DFT results

MgHfNi2 in Fm-3m / r2SCAN / reflectivity at 450 nm 40 % / reflectivity at 550 nm 39 % / reflectivity at 633 nm 39 % / reflectivity at 650 nm 38 %
Y6Ru5Zn in Cmmm / r2SCAN / CIELAB lightness L* 74 / a* value 4 / b* value 10 / C* value in CIELAB color space 11
Na2Li2ZrSe4 in C2/m / r2SCAN / electron effective mass along the b axis 0.25 m_e / electron effective mass along c 0.59 m_e
Ta2PdS5 in C2/m / r2SCAN / CIELAB lightness L* 62 / a* value -1 / b* value -3 / C* value in CIELAB color space 3
CaY3Ag2 in Pmc2_1 / r2SCAN / ⟨V_Bader⟩(Ca) 16.4 Å³ / ⟨V_Bader⟩(Y) 21.2 Å³ / ⟨V_Bader⟩(Ag) 43.6 Å³
Co2Al2Si in P-3m1 / r2SCAN / (ρλ)_max (worst transport axis) 14.2 ×10⁻¹⁶ Ω m²
MnFeAlB2 in Amm2 / r2SCAN / net magnetic moment μ 0.00 μB/atom
BaCuScS3 in Cmcm / r2SCAN / mean energy of the filled sulfur 3p states measured from the valence band edge -3.14 eV
YScCr2O8 in F222 / r2SCAN+U / 4d orbital population per Y atom (occupied states) 1.1 / mean energy of the filled yttrium 4d states measured from the valence band edge -4.69 eV / 3d orbital population per Sc atom (occupied states) 1.1 / mean energy of the filled scandium 3d states measured from the valence band edge -4.54 eV / 3d orbital population per Cr atom (occupied states) 3.9 / mean energy of the filled chromium 3d states measured from the valence band edge -5.00 eV
Mg2IrSi2 in C2/m / r2SCAN / reflectance dip wavelength 580 nm / reflectivity at the dip wavelength 46 %
Cs4P3 in Cmcm / r2SCAN+rVV10 / E_hull 1 meV per atom / cohesive energy 2.52 eV/atom / calculated density 4.06 g/cm3
CuAuAl2Se4 in I-42m / r2SCAN / DOS effective mass md* of the conduction band 0.13 m_e / effective density of states for electrons at T = 300 K 1.2e+18 cm⁻³ / energy separation between the two lowest conduction bands 1.45 eV / effective mass of holes 0.85 m_e / mdh* 1.6 m_e / effective density of states at the valence band edge at 300 K 4.9e+19 cm⁻³
Sc3MnRh4 in P4/mmm / r2SCAN / avg. Bader charge (Sc) 1.57 e / avg. Bader charge (Mn) 0.76 e / avg. Bader charge (Rh) -1.36 e
VWNiIr in Pmmm / r2SCAN / elastic tensor component C11 362 GPa / elastic tensor component C12 272 GPa / elastic tensor component C13 202 GPa / elastic tensor component C22 403 GPa / elastic tensor component C23 213 GPa / elastic tensor component C33 489 GPa
YSc2Ni2 in P4/mbm / r2SCAN / ⟨V_Bader⟩(Y) 20.5 Å³ / ⟨V_Bader⟩(Sc) 12.8 Å³ / ⟨V_Bader⟩(Ni) 24.8 Å³
SiO2 in C2221 / r2SCAN / 3p orbital population per Si atom (occupied states) 0.9 / mean energy of the filled silicon 3p states measured from the valence band edge -4.61 eV / 2p orbital population per O atom (occupied states) 5.2 / mean energy of the filled oxygen 2p states measured from the valence band edge -2.72 eV
C6H12N2O4Pd in P-1 / r2SCAN+rVV10 / electron effective mass 12.00 m_e
Sr5SnSe6 in C2/m / r2SCAN+rVV10 / elastic tensor component C46 13.8 GPa
K2LiInP2 in Ibam / r2SCAN+rVV10 / 3p orbital population per K atom (occupied states) 6.0 / mean energy of the filled potassium 3p states measured from the valence band edge -14.46 eV / 5s orbital population per In atom (occupied states) 1.0 / mean energy of the filled indium 5s states measured from the valence band edge -5.91 eV / 5p orbital population per In atom (occupied states) 1.9 / 3p orbital population per P atom (occupied states) 4.4
RbNa2InF6 in R3 / r2SCAN / effective hole mass parallel to the ab plane 14 m_e
C9H9N3O2 in P-1 / r2SCAN+rVV10 / dE_g/dP -152 meV/GPa / computed ∂Eg/∂(ln V) 2.10 eV / computed logarithmic volume derivative of the minimum direct bandgap 1.87 eV / B 13.8 GPa
Ba4AgO in Cmcm / r2SCAN / net magnetic moment μ 0.08 μB/atom
Zr3Ni4Al2 in C2/m / r2SCAN / bare conduction-electron plasma energy Ep 3.28 eV / minimum unscreened plasma energy over polarizations 2.61 eV / lowest plasmon energy 15.46 eV / quasi-static Q_LSPR (−ε1/ε2) at 633 nm 0.14 / solar absorptance of an opaque sample 41 % / VLT (10 nm film) 25 %
C12H12Cl2N2Pt in C2/c / r2SCAN+rVV10 / DOS effective mass md* of the conduction band 6.3 m_e / effective density of states for electrons at T = 300 K 4e+20 cm⁻³ / energy separation between the two lowest conduction bands 0.04 eV / effective mass of holes 18 m_e / mdh* 13 m_e / effective density of states at the valence band edge at 300 K 1.2e+21 cm⁻³